r²SCAN gives ordered ZnS₀.₂₅Se₀.₅Te₀.₂₅ (Pmm2) (+2.4% [100]/[010] shear strain) an energy relative to the unstrained cell of 0.799 meV/atom and a shear stress of 0.458 GPa. N12 predicts that InGa₂P₃ (P6₃mc) has a calculated band gap of 1.19 eV. HSE06 gives scheelite-type HfSiO₄ (I4₁/a) a calculated smallest direct gap of 6.886 eV. r²SCAN gives BaSr2O3 (Immm) a volume of 18.5 Å³ per atom.